Simulation summary

## NiCp2 adsorbed on hydroxylated α-Al2O3(0001), with 15.3 bridging OH per nm², adsorbed without dissociation, 0.73/nm²
RPBE-D3//r²SCAN+rVV10 results
remark: not checked against measurements
ΔE_ads (negative means binding): -0.79 eV